NiAs-type CuSn / BLYP / formation enthalpy 0.1 eV per atom
trigonal CrWTiC₃ in P3m1, trigonal, on the lattice of TiWTaC3 / WC / average DOS within approximately ±0.2 eV of the Fermi level 0.401 states/eV per atom / spin polarization near the Fermi level 12.89 % / maximum local spin moment 1.981 μ_B
orthorhombic Ru₂Zn₃Y in Cmmm, orthorhombic, on the lattice of YZn3Co2 / r²SCAN (remark: without LO-TO splitting) / top zone-centre optical mode 315 cm⁻¹
monoclinic PtPdBa₂H₈ in C2/m, monoclinic / r²SCAN / formation enthalpy -0.6 eV per atom
rhombohedral Ga₃BP₄ in R3m, rhombohedral / r2SCAN+D4 / formation enthalpy -0.3 eV per atom
monoclinic In₆As₂PSb₃ in C2/m, monoclinic / HSE / V/N 25 Å3/atom
monoclinic BiSn₆Au₃Sb₂ in C2/m, monoclinic, +0.75% uniaxial strain along [001] / optB86b-vdW / average DOS within approximately ±0.4 eV of the Fermi level 0.477 states/eV per atom
monoclinic MnCd₂I₅Cl in Cm, monoclinic, +3% uniaxial strain along [100], other dimensions held / MVS / total magnetic moment per atom 0.6 μB/atom